[r2SCAN meta-GGA] lutetium(III) telluride (Lu₂Te₃) (space group R3̄m, no. 166): ρ_calc = 7.12 g/cm^3, energy relative to competing phases = 70 meV atom⁻¹, cohesive energy Ec = 4.58 eV per atom; vs expt.: Lu2Te3 (Fddd): density = 7.8 g/cm³
[r2SCAN meta-GGA] TiNi₂Cd₃ (space group Fd3̄m, no. 227): ρ_calc = 8.68 g/cm^3, energy relative to competing phases = 15 meV atom⁻¹, cohesive energy Ec = 3.07 eV per atom, density of states at the Fermi level = 0.39 per eV per atom
[r2SCAN meta-GGA] Ti5Si3Te (space group C2/c): ρ_calc = 5.10 g/cm^3, energy relative to competing phases = 27 meV atom⁻¹, cohesive energy Ec = 5.20 eV per atom, density of states at the Fermi level = 0.55 per eV per atom
[r2SCAN meta-GGA] Ta3Ga2C2 (space group P-3m1): ρ_calc = 11.84 g/cm^3, cohesive energy Ec = 6.93 eV per atom, density of states at the Fermi level = 0.249 per eV per atom
[r2SCAN+rVV10] Ba₅Hg₃O (space group I4/mcm, no. 140): ρ_calc = 6.51 g/cm^3, energy relative to competing phases = 45 meV atom⁻¹, cohesive energy Ec = 2.80 eV per atom, density of states at the Fermi level = 0.56 per eV per atom
[r2SCAN meta-GGA] TaNbC2 (space group P63/mmc): ρ_calc = 11.09 g/cm^3, cohesive energy Ec = 8.09 eV per atom, density of states at the Fermi level = 0.174 per eV per atom
[r2SCAN+U] Cu₂Ni₂Mo₃O₁₂ (space group Pnma, no. 62): ρ_calc = 5.11 g/cm^3, energy relative to competing phases = 28 meV atom⁻¹
[r2SCAN meta-GGA] KB4CN3 (space group P63/mmc): ρ_calc = 1.87 g/cm^3, energy relative to competing phases = 19 meV atom⁻¹, cohesive energy Ec = 6.29 eV per atom
[r2SCAN meta-GGA] La₂Rh (space group Pnnm, no. 58): ρ_calc = 6.38 g/cm^3, energy relative to competing phases = 31 meV atom⁻¹, cohesive energy Ec = 5.02 eV per atom, density of states at the Fermi level = 0.89 per eV per atom
[r2SCAN meta-GGA] Pd₃AsSe₂S₃ (space group P2₁2₁2₁, no. 19): ρ_calc = 6.17 g/cm^3, energy relative to competing phases = 46 meV atom⁻¹, cohesive energy Ec = 3.55 eV per atom, density of states at the Fermi level = 0.23 per eV per atom
[r2SCAN meta-GGA] La₂Ru₂Sn (space group C2/c, no. 15): ρ_calc = 8.37 g/cm^3, energy relative to competing phases = 34 meV atom⁻¹, cohesive energy Ec = 5.22 eV per atom, density of states at the Fermi level = 0.34 per eV per atom
[r2SCAN meta-GGA] Si₃As₂H₆ (space group I4̄3m, no. 217): ρ_calc = 1.91 g/cm^3, energy relative to competing phases = 24 meV atom⁻¹, cohesive energy Ec = 3.09 eV per atom
[r2SCAN meta-GGA] Mg₁₄ZnO₁₅ (space group I4/m, no. 87): ρ_calc = 3.83 g/cm^3, energy relative to competing phases = 6 meV atom⁻¹, cohesive energy Ec = 5.15 eV per atom
[r2SCAN meta-GGA] Ag₃₁Pb₂Cu₁₆O₄(PO₄)₁₅ (space group P1, no. 1): ρ_calc = 6.27 g/cm^3, energy relative to competing phases = 97 meV atom⁻¹, cohesive energy Ec = 4.25 eV per atom
[r2SCAN meta-GGA] Ti4N5 (space group P-1): ρ_calc = 4.71 g/cm^3, energy relative to competing phases = 32 meV atom⁻¹, cohesive energy Ec = 6.48 eV per atom, density of states at the Fermi level = 0.22 per eV per atom
[r2SCAN meta-GGA] RbSc3Th2Se6 (space group P-3m1): ρ_calc = 6.55 g/cm^3, energy relative to competing phases = 39 meV atom⁻¹, cohesive energy Ec = 5.11 eV per atom, density of states at the Fermi level = 0.45 per eV per atom